DFT results

Task: estimate the r²SCAN result for Cs4Zn2PbGe (space group Amm2).
Answer: E_hull 0.0 meV per atom, E_coh 1.76 eV/atom, D_calc 4.67 g/cm³ and DFT+SOC formation energy -0.218 eV/atom